Formula & Space group & Theory & Density of states within about 0.4 eV of the Fermi energy [states/eV per atom] \\
\hline
TiCoSi & P-62m & PBEsol & 0.705 \\